Computed values

crystal & space group & method & electron effective mass m* [m_0] \\
\hline
C$_{8}$H$_{9}$FN$_{6}$O & #2 & r²SCAN+rVV10 & 3.70 \\
AgScF4 & P21/c & DFT-r2SCAN & 0.65 \\
ordered Cs$_{1.5}$Rb$_{1.5}$Bi & #156 & r²SCAN+rVV10 & 0.15 \\
C$_{19}$H$_{11}$NO$_{3}$ & #2 & r²SCAN+rVV10 & 4.70 \\